Simulation summary

an In DB (neighbors: 2 As, 1 O) near the HfO2/InAs(001) interface (In-terminated InAs) (InAs side, 0.2 Å from interface 1, i.e. the upper (001) face of InAs with cation termination meeting HfO2) was studied in TASK (remark: one site in one model; shallow levels aren't counted), where its charge state with the lowest formation energy at every Fermi level in the InAs gap equals 1 e.
Within HSE06, As on In's site near the interface of Al2O3 on In-terminated InAs(001) (6.8 Å into the InAs from interface 1, the upper cation-terminated (001) face of InAs against Al2O3, at a site bonded to 4 As) (remark: one site in one model; shallow levels aren't counted) is found to have a charge state with the lowest formation energy at every Fermi level in the InAs gap of 2 e.